DFT results

When an O atom (of a hydroxyl; neighbours Ga at 1.93 Å (which has 4 O), Zn at 2.00 Å (4 O), Ga at 2.29 Å (5 O); H at 0.968 Å; 0.97 Å from the defect) at interstitial H (charge +1; as a hydroxyl; nearest metals Ga at 2.5 Å, Zn at 2.5 Å, Ga at 2.7 Å, Ga at 3.4 Å and In at 3.4 Å) in a-InGaZnO4 (cooling rate 270 K/ps) is calculated with r2SCAN with half a core hole (remark: such values missed their lab check; a learned potential made the glass), the O K-edge absorption onset shift relative to the same atom without the defect is 1.99 eV and the shift in the center of gravity of the O K-edge absorption relative to the same atom without the defect is 1.01 eV.